DFT results

PbTi2O6 [C2/m], lead self-interstitial (Pb_i) by HSE06 (remark: further charges may be stable) => charge-state transition level (0/+1) referenced to the VBM 2.22 eV, charge-state transition level (0/+1) under the CBM 0.00 eV